{"formula": "germanium (space group Fd-3m) substitutionally doped with arsenic to 8.1×10²⁰ atoms/cm³ (1.85 atomic percent)", "case": "non-SOC calculation, ordered array of neutral impurities, host at its undoped r2SCAN lattice constants, conduction band edge defined at L", "xc": "HSE06 on r²SCAN geometries", "remark": "not checked against measurements; the Fermi level is uncertain; the sampled k-points may miss some valleys", "Fermi level above the conduction band edge [eV]": 0.471}